With r²SCAN, we obtain for the 119Sn nuclear gamma resonance (NGR) spectrum of Sc3 Sn4 Y2 (#14) a site-averaged isomer shift δ<sub>IS</sub> (CaSnO<sub>3</sub> or SnO<sub>2</sub> reference) of 1.82 mm/s.
With r²SCAN, we obtain for the 119Sn Mössbauer spectrum of Sr3Ir2Sn2 (Pbcm) a site-averaged isomer shift δ<sub>IS</sub> (CaSnO<sub>3</sub> or SnO<sub>2</sub> reference) of 1.73 mm/s.
Calculations on the 119Sn nuclear gamma resonance (NGR) spectrum of Ag2 Ca1 Sn3 (#71) with r²SCAN yield a site-averaged isomer shift δ<sub>IS</sub> (CaSnO<sub>3</sub> or SnO<sub>2</sub> reference) of 2.40 mm/s.
With r²SCAN, we obtain for the 119Sn nuclear gamma resonance (NGR) spectrum of Ba2 Sn3 Zn2 (#63) a site-averaged isomer shift δ<sub>IS</sub> (CaSnO<sub>3</sub> or SnO<sub>2</sub> reference) of 2.04 mm/s.
With r²SCAN, we obtain for the 119Sn nuclear gamma resonance (NGR) spectrum of Ag1 Ba2 In3 Sn4 (#115) a site-averaged isomer shift δ<sub>IS</sub> (CaSnO<sub>3</sub> or SnO<sub>2</sub> reference) of 2.22 mm/s.
With r²SCAN, we obtain for the 119Sn nuclear gamma resonance (NGR) spectrum of Ba1 Rh1 Sn3 (#107) a site-averaged isomer shift δ<sub>IS</sub> (CaSnO<sub>3</sub> or SnO<sub>2</sub> reference) of 2.16 mm/s.
With r²SCAN, we obtain for the 119Sn Mössbauer spectrum of Mg5GaSn6 (Cmmm) a site-averaged isomer shift δ<sub>IS</sub> (CaSnO<sub>3</sub> or SnO<sub>2</sub> reference) of 2.49 mm/s.
With r2SCAN+rVV10, we obtain for the 119Sn nuclear gamma resonance (NGR) spectrum of S2 Se1 Sn3 (#15) a site-averaged isomer shift δ<sub>IS</sub> (CaSnO<sub>3</sub> or SnO<sub>2</sub> reference) of 3.75 mm/s.
Calculations on the 119Sn nuclear gamma resonance (NGR) spectrum of Au2 Ca3 Sn4 (#12) with r²SCAN yield a site-averaged isomer shift δ<sub>IS</sub> (CaSnO<sub>3</sub> or SnO<sub>2</sub> reference) of 2.03 mm/s.
Calculations on the 119Sn nuclear gamma resonance (NGR) spectrum of Au5 Sn6 (#12) with r²SCAN yield a site-averaged isomer shift δ<sub>IS</sub> (CaSnO<sub>3</sub> or SnO<sub>2</sub> reference) of 2.48 mm/s.
Calculations on the 119Sn nuclear gamma resonance (NGR) spectrum of Cu2 Nb1 Sn4 Ti1 (#99) with r²SCAN yield a site-averaged isomer shift δ<sub>IS</sub> (CaSnO<sub>3</sub> or SnO<sub>2</sub> reference) of 1.79 mm/s.
With r²SCAN, we obtain for the 119Sn nuclear gamma resonance (NGR) spectrum of Ag1 La1 Rh1 Sn2 (#129) a site-averaged isomer shift δ<sub>IS</sub> (CaSnO<sub>3</sub> or SnO<sub>2</sub> reference) of 1.73 mm/s.
With r²SCAN, we obtain for the 119Sn nuclear gamma resonance (NGR) spectrum of Mg1 Pt2 Sn3 Sr2 (#8) a site-averaged isomer shift δ<sub>IS</sub> (CaSnO<sub>3</sub> or SnO<sub>2</sub> reference) of 1.91 mm/s.
With r2SCAN+rVV10, we obtain for the 119Sn nuclear gamma resonance (NGR) spectrum of ordered Sn<sub>0.625</sub>Ge<sub>0.375</sub>Br<sub>2</sub> (#8) a site-averaged isomer shift δ<sub>IS</sub> (CaSnO<sub>3</sub> or SnO<sub>2</sub> reference) of 4.11 mm/s.
With r²SCAN, we obtain for the 119Sn nuclear gamma resonance (NGR) spectrum of La2 Rh1 Sn3 (#8) a site-averaged isomer shift δ<sub>IS</sub> (CaSnO<sub>3</sub> or SnO<sub>2</sub> reference) of 2.04 mm/s.
Calculations on the 119Sn nuclear gamma resonance (NGR) spectrum of Ni2 Sn2 Zr1 (#129) with r²SCAN yield a site-averaged isomer shift δ<sub>IS</sub> (CaSnO<sub>3</sub> or SnO<sub>2</sub> reference) of 1.53 mm/s.
With r2SCAN+rVV10, we obtain for the 119Sn nuclear gamma resonance (NGR) spectrum of As4 Be1 Cd1 Sn2 (#82) a site-averaged isomer shift δ<sub>IS</sub> (CaSnO<sub>3</sub> or SnO<sub>2</sub> reference) of 1.80 mm/s.
Calculations on the 119Sn nuclear gamma resonance (NGR) spectrum of Ce3 Cu4 Sn4 (#71) with r²SCAN yield a site-averaged isomer shift δ<sub>IS</sub> (CaSnO<sub>3</sub> or SnO<sub>2</sub> reference) of 1.77 mm/s.
Calculations on the 119Sn nuclear gamma resonance (NGR) spectrum of As1 Sn3 Te2 (#15) with r2SCAN+rVV10 yield a site-averaged isomer shift δ<sub>IS</sub> (CaSnO<sub>3</sub> or SnO<sub>2</sub> reference) of 3.10 mm/s.
Calculations on the 119Sn nuclear gamma resonance (NGR) spectrum of Pd1 Pt3 Sn4 Sr2 (#115) with r²SCAN yield a site-averaged isomer shift δ<sub>IS</sub> (CaSnO<sub>3</sub> or SnO<sub>2</sub> reference) of 1.72 mm/s.
With r2SCAN+rVV10, we obtain for the 119Sn nuclear gamma resonance (NGR) spectrum of Se3 Sn3 Te1 (#11) a site-averaged isomer shift δ<sub>IS</sub> (CaSnO<sub>3</sub> or SnO<sub>2</sub> reference) of 2.85 mm/s.
Calculations on the 119Sn Mössbauer spectrum of BiSn4Se7 (Cm) with r2SCAN+rVV10 yield a site-averaged isomer shift δ<sub>IS</sub> (CaSnO<sub>3</sub> or SnO<sub>2</sub> reference) of 2.80 mm/s.
With r²SCAN, we obtain for the 119Sn nuclear gamma resonance (NGR) spectrum of Fe1 Sn3 Y1 (#65) a site-averaged isomer shift δ<sub>IS</sub> (CaSnO<sub>3</sub> or SnO<sub>2</sub> reference) of 1.90 mm/s.
With r²SCAN, we obtain for the 119Sn nuclear gamma resonance (NGR) spectrum of Ag1 Sn5 Sr2 (#107) a site-averaged isomer shift δ<sub>IS</sub> (CaSnO<sub>3</sub> or SnO<sub>2</sub> reference) of 2.43 mm/s.
With r2SCAN+rVV10, we obtain for the 119Sn nuclear gamma resonance (NGR) spectrum of Sb1 Se3 Sn4 (#139) a site-averaged isomer shift δ<sub>IS</sub> (CaSnO<sub>3</sub> or SnO<sub>2</sub> reference) of 3.33 mm/s.
Calculations on the 119Sn nuclear gamma resonance (NGR) spectrum of S3 Sn2 Sr1 (#14) with r2SCAN+rVV10 yield a site-averaged isomer shift δ<sub>IS</sub> (CaSnO<sub>3</sub> or SnO<sub>2</sub> reference) of 3.47 mm/s.
Calculations on the 119Sn Mössbauer spectrum of Pd3Au2Sn8 (Cmmm) with r²SCAN yield a site-averaged isomer shift δ<sub>IS</sub> (CaSnO<sub>3</sub> or SnO<sub>2</sub> reference) of 2.47 mm/s.
Calculations on the 119Sn Mössbauer spectrum of La2Pt3InSn4 (P-4m2) with r²SCAN yield a site-averaged isomer shift δ<sub>IS</sub> (CaSnO<sub>3</sub> or SnO<sub>2</sub> reference) of 1.66 mm/s.
Calculations on the 119Sn nuclear gamma resonance (NGR) spectrum of La1 Rh1 Sn3 (#10) with r²SCAN yield a site-averaged isomer shift δ<sub>IS</sub> (CaSnO<sub>3</sub> or SnO<sub>2</sub> reference) of 1.91 mm/s.
With r²SCAN, we obtain for the 119Sn Mössbauer spectrum of Ca3Y3Sn4 (Amm2) a site-averaged isomer shift δ<sub>IS</sub> (CaSnO<sub>3</sub> or SnO<sub>2</sub> reference) of 1.85 mm/s.
Calculations on the 119Sn nuclear gamma resonance (NGR) spectrum of Ag4 La3 Sn4 (#71) with r²SCAN yield a site-averaged isomer shift δ<sub>IS</sub> (CaSnO<sub>3</sub> or SnO<sub>2</sub> reference) of 1.81 mm/s.
Calculations on the 119Sn nuclear gamma resonance (NGR) spectrum of Co1 Sn3 Y1 (#65) with r²SCAN yield a site-averaged isomer shift δ<sub>IS</sub> (CaSnO<sub>3</sub> or SnO<sub>2</sub> reference) of 1.87 mm/s.